DFT results

According to r2SCAN meta-GGA, brannerite-type ZnV2O6 [C2/m] (at 8 GPa) has a longest O–neighbour distance in the first coordination sphere of 1.826 Å and a volumetric change of -6.467 %.
At the DFT-LDA level, Ge4SSe2Te [Pm] (+2% biaxial strain in the (001) plane, other dimensions held) shows a computed minimum direct band gap of 0.709 eV.